{"formula": "otherwise clean InSb(110)", "case": "reaction AsH3(g) + Cl* → AsH2* + HCl(g) (exchange with a surface group; the molecule's H atom bonds to the surface group's Cl atom, and the rest of the molecule stays on the surface) at a surface In atom, a neighbouring Sb bears H, 1.80 nm² cell", "xc": "r²SCAN+rVV10", "remark": "not checked against measurements", "ΔE_ads before reaction (negative if bound) [eV]": -0.67, "E_rxn (separated products vs. separated reactants) [eV]": 0.54, "reaction energy to the adsorbed product state, referenced to the separated reactants, before desorption [eV]": 0.33, "E_des of the gaseous product [eV]": 0.21}
{"formula": "LaF3 (0001) surface", "case": "ligand transfer F* + Zn(C2H5)2 → C2H5* + ZnF(C2H5), which hands C2H5 to a top La atom (originally bonded to 9 F), simulation cell with a 1.33 nm² cross-section parallel to the surface", "xc": "ωB97M-V//r²SCAN+rVV10", "remark": "not checked against measurements", "adsorption energy of the reactant in the initial state, negative when bound [eV]": -0.80, "reaction energy at infinite separation of both reactants and products [eV]": 1.78, "reaction energy to the adsorbed products, referenced to the separated reactants, excluding desorption [eV]": 0.84, "desorption energy (E_des) of the gas-phase product [eV]": 0.94}